{"formula": "trigonal Ge2Sb2Te5", "xc": "HSE06", "calculated band gap [eV]": 0.58, "observed": "optical gap = 0.5 eV (hexagonal)"}
{"formula": "Ba2Bi2S3Te2", "sg": "P-4m2, tetragonal", "xc": "HSE06", "calculated smallest direct band-gap energy E_g,dir [eV]": 0.85}
{"formula": "NiTlBi3", "sg": "P63/mmc", "xc": "r2SCAN", "total magnetic moment per atom [μB/atom]": 0.00}
{"formula": "β-K2Te2", "xc": "r2SCAN", "r2SCAN electronic dielectric constant": 4.64}
{"formula": "K3Zr2Cl9", "sg": "P63/m", "xc": "HSEsol", "total magnetic moment per atom [μB/atom]": 0.00}
{"formula": "As2Li9Sb", "sg": "R-3m, rhombohedral", "xc": "HSE06", "calculated band gap [eV]": 1.42}
{"formula": "Mn3F10", "sg": "P-1", "xc": "r2SCAN+U", "total magnetic moment per atom [μB/atom]": 0.85}
{"formula": "AgBaFTe", "sg": "P4/nmm, tetragonal", "xc": "r2SCAN+rVV10", "density ρ [g cm⁻³]": 6.65, "formation energy with respect to competing phases [meV per atom]": -57, "cohesive energy (E_coh) [eV per atom]": 4.41}